| crystal | symmetry | functional | electronic DOS in a window of about ±0.2 eV centered on the Fermi energy [states/eV per atom] |
|---|---|---|---|
| Ti4AuAsN2 | P-6m2 | r2SCAN+rVV10 | 0.426 |